First-principles data

With r²SCAN, we obtain for TaV4W5 (space group P4/mmm) a formation energy of -0.1 eV/atom.

With r²SCAN, we obtain for Ti2FePt2CuAl2 (space group P-4m2) a formation energy of -0.8 eV/atom.

Calculations on SrCu4Sn (space group F-43m) with r²SCAN yield a formation energy of -0.1 eV/atom.

Calculations on LaMg2In2 (space group I4/mmm) with r²SCAN yield a formation energy of -0.5 eV/atom.

With r2SCAN+U, we obtain for Tl2SrPuCl8 (space group P-1) a formation energy of -1.9 eV/atom.

With r2SCAN+rVV10, we obtain for C8H5NO (space group P21/c) a formation energy of 0.0 eV/atom.

With r²SCAN, we obtain for LiBiTi2O6 (space group R3) a formation energy of -2.6 eV/atom.

Calculations on CeUO4 (space group R-3m) with r2SCAN+U yield a formation energy of -3.8 eV/atom.